crystal & space group & system & functional & result \\
\hline
NbTiS4 & P-6m2 & - & r2SCAN+rVV10 & lowest optical phonon frequency at Γ (imaginary shown as negative) 26.18 cm^-1 \\
cassiterite (SnO$_2$) & - & +3.6% shear strain between [001] and [100] & rigid-ion Morse (force field) & lowest optical phonon frequency at Γ (imaginary shown as negative) 170.1 cm^-1 \\
MgAg$_2$Sc & No. 225 & - & PBE & lowest optical phonon frequency at Γ (imaginary shown as negative) 81.72 cm^-1 \\
NaAgClBr & No. 160 & - & PBEsol & lowest optical phonon frequency at Γ (imaginary shown as negative) 72.78 cm^-1; average high-frequency dielectric constant 3.871; n$_∞$ (orientational average) 1.968; linear birefringence (e-ray index minus o-ray index) -0.095 \\
B1 CsI & - & +1.5% biaxial strain in the (001) plane & PET-MAD-S 1.6 (machine-learned potential) & lowest optical phonon frequency at Γ (imaginary shown as negative) 55.37 cm^-1 \\
ordered CdS$_{0.5}$Se$_{0.5}$ & No. 115 & +4.5% biaxial strain in the (001) plane & Stillinger-Weber (force field) & lowest optical phonon frequency at Γ (imaginary shown as negative) 114.2 cm^-1 \\
TiSi & No. 65 & +3.38% shear strain between [010] and [001] & r²SCAN & lowest optical phonon frequency at Γ (imaginary shown as negative) 141.5 cm^-1 \\
hexagonal InGaO$_3$ & No. 194 & +1% uniaxial strain along [0001] & PBEsol & lowest optical phonon frequency at Γ (imaginary shown as negative) 81.56 cm^-1; average high-frequency dielectric constant 4.566; n$_∞$ (orientational average) 2.137 \\
PbSnO$_2$ & - & free-standing 2D crystal, +4% biaxial strain in its plane & PET-MAD-S 1.6 (machine-learned potential) & lowest optical phonon frequency at Γ (imaginary shown as negative) 88.77 cm^-1 \\
YBaCuMnO$_5$ & No. 99 & - & CHGNet 0.3.0 (machine-learned potential) & lowest optical phonon frequency at Γ (imaginary shown as negative) 71.22 cm^-1 \\
YLu$_3$Ni$_4$Sb$_4$ & No. 215 & at 3 GPa & PBEsol & lowest optical phonon frequency at Γ (imaginary shown as negative) 89.11 cm^-1 \\
YSc$_3$GaN$_5$ & No. 160 & - & PBE & lowest optical phonon frequency at Γ (imaginary shown as negative) 79.27 cm^-1 \\